DFT results

According to DFT-HSE06, Lu<sub>5</sub>TiZn<sub>6</sub> intermetallic (space group Immm) (using the Y<sub>5</sub>TiZn<sub>6</sub> cell parameters) has a calculated energy band gap of 0.0 eV.
At the v2-sregTM level, Ca4Ni4Si3Ge (space group R3) (on the lattice of Ca4Pt4Si3Ge) shows a calculated energy band gap of 0.0 eV.
At the DFT-HSE06 level, PuB<sub>12</sub> (plutonium dodecaboride) (space group Fm-3m) (uniaxially strained by +3% along [001]) shows a calculated energy band gap of 0.0 eV.
According to revPBE0, ordered In<sub>0.2</sub>Ga<sub>0.8</sub>P (space group Cm) has a calculated energy band gap of 3.0 eV.